Simulation summary

| Formula | Case | Method | Remark | Quadrupole coupling C_Q of ¹⁷O [MHz] |
|---|---|---|---|---|
| non-crystalline InGaZnO$_4$ | O atom (bonded to 2 In and 2 Zn at 1.97 to 2.17 Å), pristine, quenched model 4 | LAK on r2SCAN geometries | such values missed their lab check; a learned potential made the glass | 3.10 |